{"formula": "WFePt₂(1 1 0) surface", "sg": "P4/mmm", "case": "5.8 Å film", "xc": "r2SCAN", "workfunction [eV]": 4.85}
{"formula": "ScZrBi", "case": "(001) film, about 8 Å thick (on the ordered crystal's own axes), with Hf for the outermost Sc", "xc": "mTASK", "workfunction [eV]": 2.76}
{"formula": "HfNbCSn", "sg": "P63mc", "case": "(11-20) surface, 8.1 Å film", "xc": "LDA", "workfunction [eV]": 3.71}
{"formula": "SrCuGa₂Al(1 0 0) surface", "sg": "I-4m2", "case": "4.2 Å film", "xc": "PBEsol", "workfunction [eV]": 3.46}
{"formula": "Ru₂Pt₂NiAl₅(1 1 0) surface", "sg": "P4/mmm", "case": "8.6 Å film", "xc": "optPBE-vdW", "workfunction [eV]": 4.98}
{"formula": "LaIrAl₂(0 0 1) surface", "sg": "Cmcm", "case": "14.6 Å film", "xc": "EV93", "workfunction [eV]": 3.46}
{"formula": "Zr4VCN4", "sg": "I4mm", "case": "(110) surface, 6.8 Å film", "xc": "r2SCAN", "workfunction [eV]": 2.53}
{"formula": "Mg₂InN(11-20) surface", "sg": "R-3m", "case": "9.6 Å film", "xc": "r2SCAN", "workfunction [eV]": 3.81}